Formula & Symmetry & Method & Result \\
\hline
Hf$_6$CuZn$_5$ & Immm & r2SCAN & interband part of Im ε(ω) at a photon energy of 3 eV 14; interband part of Im ε(ω) at a photon energy of 5 eV 8.8 \\
Mg4VRh5 & P4/mmm & r2SCAN & interband part of Im ε(ω) at a photon energy of 3 eV 14; interband part of Im ε(ω) at a photon energy of 5 eV 6.2 \\
Ni$_8$RhS$_8$ & Fm-3m & r2SCAN & interband part of Im ε(ω) at a photon energy of 3 eV 8.5; interband part of Im ε(ω) at a photon energy of 5 eV 4.5 \\
NiPt & R-3m & r2SCAN & interband part of Im ε(ω) at a photon energy of 0.5 eV 47; interband part of Im ε(ω) at a photon energy of 0.75 eV 52; interband part of Im ε(ω) at a photon energy of 1 eV 51; interband part of Im ε(ω) at a photon energy of 1.25 eV 35; interband part of Im ε(ω) at a photon energy of 1.5 eV 34; interband part of Im ε(ω) at a photon energy of 2 eV 23 \\
Nb3B3C & Cmcm & r2SCAN & interband part of Im ε(ω) at a photon energy of 0.5 eV 56; interband part of Im ε(ω) at a photon energy of 0.75 eV 50; interband part of Im ε(ω) at a photon energy of 1 eV 37; interband part of Im ε(ω) at a photon energy of 1.25 eV 31; interband part of Im ε(ω) at a photon energy of 1.5 eV 31; interband part of Im ε(ω) at a photon energy of 2 eV 26 \\
Hf$_3$SnC & Cmcm & r2SCAN & interband part of Im ε(ω) at a photon energy of 3 eV 16; interband part of Im ε(ω) at a photon energy of 5 eV 10 \\
Rh2ErSi2 & I4/mmm & r2SCAN & interband part of Im ε(ω) at a photon energy of 3 eV 9.5; interband part of Im ε(ω) at a photon energy of 5 eV 7.1 \\
Ru$_5$CuAl$_6$ & Immm & r2SCAN & interband part of Im ε(ω) at a photon energy of 0.5 eV 96; interband part of Im ε(ω) at a photon energy of 0.75 eV 38; interband part of Im ε(ω) at a photon energy of 1 eV 20; interband part of Im ε(ω) at a photon energy of 1.25 eV 14; interband part of Im ε(ω) at a photon energy of 1.5 eV 12; interband part of Im ε(ω) at a photon energy of 2 eV 13 \\
Sc$_5$BSe$_4$ & I4/m & r2SCAN & interband part of Im ε(ω) at a photon energy of 0.5 eV 13; interband part of Im ε(ω) at a photon energy of 0.75 eV 3.0; interband part of Im ε(ω) at a photon energy of 1 eV 2.7; interband part of Im ε(ω) at a photon energy of 1.25 eV 2.2; interband part of Im ε(ω) at a photon energy of 1.5 eV 4.8; interband part of Im ε(ω) at a photon energy of 2 eV 7.4 \\
PaRu$_2$Au & P4/mmm & r2SCAN & interband part of Im ε(ω) at a photon energy of 0.5 eV 23; interband part of Im ε(ω) at a photon energy of 0.75 eV 36; interband part of Im ε(ω) at a photon energy of 1 eV 31; interband part of Im ε(ω) at a photon energy of 1.25 eV 26; interband part of Im ε(ω) at a photon energy of 1.5 eV 23; interband part of Im ε(ω) at a photon energy of 2 eV 20 \\
Mg$_4$Pd$_3$As & R-3m & r2SCAN & interband part of Im ε(ω) at a photon energy of 3 eV 8.1; interband part of Im ε(ω) at a photon energy of 5 eV 5.0 \\
Ba2Ni2Ag & Immm & r2SCAN & interband part of Im ε(ω) at a photon energy of 3 eV 9.8; interband part of Im ε(ω) at a photon energy of 5 eV 4.4 \\
Sr$_6$IrZn & C2/m & r2SCAN+rVV10 & interband part of Im ε(ω) at a photon energy of 0.5 eV 60; interband part of Im ε(ω) at a photon energy of 0.75 eV 38; interband part of Im ε(ω) at a photon energy of 1 eV 25; interband part of Im ε(ω) at a photon energy of 1.25 eV 18; interband part of Im ε(ω) at a photon energy of 1.5 eV 16; interband part of Im ε(ω) at a photon energy of 2 eV 7.5 \\
Ta$_2$NiB$_2$ & Immm & r2SCAN & interband part of Im ε(ω) at a photon energy of 3 eV 15; interband part of Im ε(ω) at a photon energy of 5 eV 11 \\
TaWSi & Pnma & r2SCAN & interband part of Im ε(ω) at a photon energy of 0.5 eV 100; interband part of Im ε(ω) at a photon energy of 0.75 eV 59; interband part of Im ε(ω) at a photon energy of 1 eV 39; interband part of Im ε(ω) at a photon energy of 1.25 eV 26; interband part of Im ε(ω) at a photon energy of 1.5 eV 22; interband part of Im ε(ω) at a photon energy of 2 eV 20 \\
Mg$_{15}$Si & P-6m2 & r2SCAN & interband part of Im ε(ω) at a photon energy of 0.5 eV 151; interband part of Im ε(ω) at a photon energy of 0.75 eV 112; interband part of Im ε(ω) at a photon energy of 1 eV 81; interband part of Im ε(ω) at a photon energy of 1.25 eV 50; interband part of Im ε(ω) at a photon energy of 1.5 eV 31; interband part of Im ε(ω) at a photon energy of 2 eV 14 \\
Sc$_2$Pd$_4$Au$_3$ & C2/m & r2SCAN & interband part of Im ε(ω) at a photon energy of 3 eV 16; interband part of Im ε(ω) at a photon energy of 5 eV 6.7 \\
Sc$_3$Pd$_4$Al & I4/mmm & r2SCAN & interband part of Im ε(ω) at a photon energy of 3 eV 6.3; interband part of Im ε(ω) at a photon energy of 5 eV 12 \\
BaSrMgAg & F-43m & r2SCAN & interband part of Im ε(ω) at a photon energy of 0.5 eV 78; interband part of Im ε(ω) at a photon energy of 0.75 eV 30; interband part of Im ε(ω) at a photon energy of 1 eV 10; interband part of Im ε(ω) at a photon energy of 1.25 eV 6.0; interband part of Im ε(ω) at a photon energy of 1.5 eV 5.4; interband part of Im ε(ω) at a photon energy of 2 eV 7.4 \\
Au$_3$Ge & Pmm2 & r2SCAN & interband part of Im ε(ω) at a photon energy of 0.5 eV 56; interband part of Im ε(ω) at a photon energy of 0.75 eV 65; interband part of Im ε(ω) at a photon energy of 1 eV 51; interband part of Im ε(ω) at a photon energy of 1.25 eV 38; interband part of Im ε(ω) at a photon energy of 1.5 eV 28; interband part of Im ε(ω) at a photon energy of 2 eV 19 \\
MgRh$_3$ & Imm2 & r2SCAN & interband part of Im ε(ω) at a photon energy of 3 eV 14; interband part of Im ε(ω) at a photon energy of 5 eV 5.1 \\
Pt$_2$Ga$_3$ & P-3m1 & r2SCAN & interband part of Im ε(ω) at a photon energy of 0.5 eV 42; interband part of Im ε(ω) at a photon energy of 0.75 eV 25; interband part of Im ε(ω) at a photon energy of 1 eV 12; interband part of Im ε(ω) at a photon energy of 1.25 eV 13; interband part of Im ε(ω) at a photon energy of 1.5 eV 14; interband part of Im ε(ω) at a photon energy of 2 eV 18 \\
ZrRhPdCu & F-43m & r2SCAN & interband part of Im ε(ω) at a photon energy of 3 eV 17; interband part of Im ε(ω) at a photon energy of 5 eV 8.9 \\
La$_2$Ga$_6$Sn & P-3m1 & r2SCAN & interband part of Im ε(ω) at a photon energy of 0.5 eV 105; interband part of Im ε(ω) at a photon energy of 0.75 eV 66; interband part of Im ε(ω) at a photon energy of 1 eV 56; interband part of Im ε(ω) at a photon energy of 1.25 eV 41; interband part of Im ε(ω) at a photon energy of 1.5 eV 39; interband part of Im ε(ω) at a photon energy of 2 eV 28 \\
GaAlSn & F-43m & r2SCAN & interband part of Im ε(ω) at a photon energy of 0.5 eV 726; interband part of Im ε(ω) at a photon energy of 0.75 eV 219; interband part of Im ε(ω) at a photon energy of 1 eV 79; interband part of Im ε(ω) at a photon energy of 1.25 eV 41; interband part of Im ε(ω) at a photon energy of 1.5 eV 35; interband part of Im ε(ω) at a photon energy of 2 eV 11 \\
Y2CSb & P63/mmc & r2SCAN & interband part of Im ε(ω) at a photon energy of 3 eV 6.6; interband part of Im ε(ω) at a photon energy of 5 eV 8.4 \\
La5Pt3Cu2Al15 & I4mm & r2SCAN & interband part of Im ε(ω) at a photon energy of 3 eV 14; interband part of Im ε(ω) at a photon energy of 5 eV 9.2 \\
ZrTi$_2$GaC & P4/mmm & r2SCAN & interband part of Im ε(ω) at a photon energy of 3 eV 18; interband part of Im ε(ω) at a photon energy of 5 eV 12 \\
BaZnIn$_2$Sn & Imm2 & r2SCAN & interband part of Im ε(ω) at a photon energy of 3 eV 17; interband part of Im ε(ω) at a photon energy of 5 eV 4.3 \\
AuGe$_3$Te$_4$ & Imm2 & r2SCAN+rVV10 & interband part of Im ε(ω) at a photon energy of 3 eV 13; interband part of Im ε(ω) at a photon energy of 5 eV 3.0 \\
Y$_5$NiAg$_4$ & P4/mmm & r2SCAN & interband part of Im ε(ω) at a photon energy of 3 eV 6.1; interband part of Im ε(ω) at a photon energy of 5 eV 6.3 \\
Sr2PdAu3As4 & P-4m2 & r2SCAN & interband part of Im ε(ω) at a photon energy of 0.5 eV 47; interband part of Im ε(ω) at a photon energy of 0.75 eV 55; interband part of Im ε(ω) at a photon energy of 1 eV 34; interband part of Im ε(ω) at a photon energy of 1.25 eV 19; interband part of Im ε(ω) at a photon energy of 1.5 eV 11; interband part of Im ε(ω) at a photon energy of 2 eV 8.6 \\